Formula, Space group, Case, Theory, Result
In3Al4P4As3, R3m, at 1.5 GPa, PET-MAD-S 1.6 (machine-learned potential), atomic volume 23.2 Å3/atom
Mn6FeInO2, Fm-3m, "-3.6% biaxial strain in (001), no Poisson relaxation", PBEsol+DMFT, highest long-lived on-site d-electron moment in the paramagnetic (PM) phase 3.461 μB; highest instantaneous on-site magnetic moment of the d electrons 3.641 μB
SrYMg4Pt2, Amm2, +1% axial strain in the [100] direction, r2SCAN+SOC, calculated band gap 0.00 eV
TiSiC2, P6_3mc, -1.5% axial strain in the [11-20] direction, GGA-PBEsol, directional harmonic mean hole mass ⟨1/mh*⟩⁻¹ 1.451 mₑ